Calculated properties

With optB88-vdW, we obtain for Zr3Se2Te4 in P-3m1 a volume per atom of 29.7 A^3/atom.
Calculations on BaCaS4Si in P21/m, #11 with PET-MAD-S 1.6 (machine-learned potential) yield a volume per atom of 24.9 A^3/atom.
With PBEsol, we obtain for HgMgSe4Zn2 in I-42m, #121 a volume per atom of 24.8 A^3/atom.
With r²SCAN, we obtain for CaCu2S4Si in I-42m, #121 a volume per atom of 19.6 A^3/atom.
With HSE06, we obtain for V2TaSn in Cmcm (-2.25% biaxial strain in the (001) plane) a volume per atom of 15.7 A^3/atom.
With HSE06, we obtain for CdSe3TeZn3 in Pm, #6 a volume per atom of 25.9 A^3/atom.
With r²SCAN, we obtain for ScRhNiIn in F-43m a volume per atom of 15.9 A^3/atom.
Calculations on Br2Cs3N6Rb in P4, #75 with LDA yield a volume per atom of 24.2 A^3/atom.
Calculations on C2MoTa in R3m, #160 with SevenNet-0 (machine-learned potential) yield a volume per atom of 11.1 A^3/atom.
Calculations on In3Ti4 in P6/mmm, #191 with PET-MAD-S 1.6 (machine-learned potential) yield a volume per atom of 18.8 A^3/atom.
With PBEsol, we obtain for Ti3CuRh2 in P4/mmm a volume per atom of 14.3 A^3/atom.
With PET-OMAD-S (machine-learned potential), we obtain for AgMg2Ni in Fm-3m, #225 a volume per atom of 15.7 A^3/atom.
With PBEsol+U, we obtain for AuCs5O2Te in P4/mmm, #123 a volume per atom of 37.7 A^3/atom.
With MACE-MPA-0 (machine-learned potential), we obtain for trizinc dinitride in P63/mmc, #194 a volume per atom of 12.1 A^3/atom.
With HSE06, we obtain for Pd2Si4TiZr in P4mm, #99 a volume per atom of 15.3 A^3/atom.
Calculations on Ca2SSe5Sn4 in Cmmm, #65 with HSE06 yield a volume per atom of 26.6 A^3/atom.